Calculations on heavily tin-doped AlSb (F-43m, 1.1×10²¹ dopant atoms/cm³ on 6.25% of the aluminum sites) (periodic array of neutral dopants, at the undoped r2SCAN+rVV10 lattice, no spin-orbit coupling) with HSE06 on r2SCAN geometries (remark: not checked against measurements; a negative gap means that bands overlap; its carriers are neither clearly free nor bound) yield a calculated occupied–unoccupied gap of the doped cell on the sampled k-grid of -0.251 eV.